Computed values

- BaTaF7 (Pa-3), at 300 K: DFT-r2SCAN lattice thermal conductivity 0.87 W/(m K), isotopically pure lattice thermal conductivity 0.87 W/(m K), lattice thermal conductivity in 100 nm grains 0.80 W/(m K), lattice thermal diffusivity 0.34 mm²/s, isochoric heat capacity 2.55 MJ/(m³ K), heat capacity weighted anharmonic linewidth percent of frequency 4.1
- Cr4SiSe8 (F-43m), at 600 K: DFT-r2SCAN lattice thermal conductivity 3.7 W/(m K), isotopically pure lattice thermal conductivity 3.7 W/(m K), lattice thermal conductivity in 100 nm grains 2.2 W/(m K), lattice thermal diffusivity 2.0 mm²/s, isochoric heat capacity 1.87 MJ/(m³ K), heat capacity weighted anharmonic linewidth percent of frequency 2.0
- Al2GeO4F2 (Pnma), at 600 K: DFT-r2SCAN lattice thermal conductivity 9.5 W/(m K), isotopically pure lattice thermal conductivity 9.6 W/(m K), lattice thermal conductivity in 100 nm grains 6.7 W/(m K), lattice thermal diffusivity 2.6 mm²/s, isochoric heat capacity 3.65 MJ/(m³ K), heat capacity weighted anharmonic linewidth percent of frequency 1.7
- Zn3In2Te6 (R3), at 600 K: r²SCAN+rVV10 lattice thermal conductivity (a) 1.6 W/(m K), lattice thermal conductivity (b) 1.6 W/(m K), lattice thermal conductivity (c) 1.5 W/(m K)
- LiSrBO3 (P21/c), at 600 K: DFT-r2SCAN lattice thermal conductivity (a) 1.4 W/(m K), lattice thermal conductivity (b) 2.0 W/(m K), lattice thermal conductivity (c) 1.6 W/(m K)
- Sc3AlO6 (Cmc21), at 300 K: DFT-r2SCAN lattice thermal conductivity (a) 4.7 W/(m K), lattice thermal conductivity (b) 3.3 W/(m K), lattice thermal conductivity (c) 5.9 W/(m K)
- Tl2CdSnS4 (I-42m), at 300 K: r²SCAN+rVV10 lattice thermal conductivity 0.70 W/(m K), isotopically pure lattice thermal conductivity 0.71 W/(m K), lattice thermal conductivity in 100 nm grains 0.67 W/(m K), lattice thermal diffusivity 0.46 mm²/s, isochoric heat capacity 1.54 MJ/(m³ K), heat capacity weighted anharmonic linewidth percent of frequency 7.1
- V2WO6 (P42/mnm), at 600 K: r²SCAN+U lattice thermal conductivity 5.1 W/(m K), isotopically pure lattice thermal conductivity 5.1 W/(m K), lattice thermal conductivity in 100 nm grains 4.1 W/(m K), lattice thermal diffusivity 1.4 mm²/s, isochoric heat capacity 3.58 MJ/(m³ K), heat capacity weighted anharmonic linewidth percent of frequency 4.5
- tetragonal inverse spinel Mg2SnO4, at 300 K: DFT-r2SCAN lattice thermal conductivity (a) 17 W/(m K), lattice thermal conductivity (b) 17 W/(m K), lattice thermal conductivity (c) 18 W/(m K)
- Ba4Hf3O10 (I4/mmm), at 300 K: DFT-r2SCAN lattice thermal conductivity 4.5 W/(m K), isotopically pure lattice thermal conductivity 4.5 W/(m K), lattice thermal conductivity in 100 nm grains 3.5 W/(m K), lattice thermal diffusivity 2.0 mm²/s, isochoric heat capacity 2.26 MJ/(m³ K), heat capacity weighted anharmonic linewidth percent of frequency 2.5
- BaBe2(BO3)2 (Fddd), at 300 K: DFT-r2SCAN lattice thermal conductivity 4.3 W/(m K), isotopically pure lattice thermal conductivity 4.3 W/(m K), lattice thermal conductivity in 100 nm grains 3.6 W/(m K), lattice thermal diffusivity 2.0 mm²/s, isochoric heat capacity 2.19 MJ/(m³ K), heat capacity weighted anharmonic linewidth percent of frequency 2.2
- dolomite-type SrSn(BO3)2, at 600 K: DFT-r2SCAN lattice thermal conductivity 3.8 W/(m K), isotopically pure lattice thermal conductivity 3.8 W/(m K), lattice thermal conductivity in 100 nm grains 3.0 W/(m K), lattice thermal diffusivity 1.3 mm²/s, isochoric heat capacity 2.95 MJ/(m³ K), heat capacity weighted anharmonic linewidth percent of frequency 3.0
- NiPtHfO6 (P42nm), at 300 K: r²SCAN+U lattice thermal conductivity (a) 7.0 W/(m K), lattice thermal conductivity (b) 7.0 W/(m K), lattice thermal conductivity (c) 6.4 W/(m K)
- MoSeS (P-3m1), at 600 K: r²SCAN+rVV10 lattice thermal conductivity 22 W/(m K), isotopically pure lattice thermal conductivity 23 W/(m K), lattice thermal conductivity in 100 nm grains 13 W/(m K), lattice thermal diffusivity 11 mm²/s, isochoric heat capacity 2.07 MJ/(m³ K), heat capacity weighted anharmonic linewidth percent of frequency 0.53
- CrV2S6 (P2/c), at 300 K: r²SCAN+rVV10 lattice thermal conductivity (a) 3.5 W/(m K), lattice thermal conductivity (b) 7.4 W/(m K), lattice thermal conductivity (c) 3.9 W/(m K)
- double perovskite Nd2CoMnO6, at 600 K: r²SCAN+U lattice thermal conductivity (a) 3.2 W/(m K), lattice thermal conductivity (b) 2.6 W/(m K), lattice thermal conductivity (c) 3.4 W/(m K)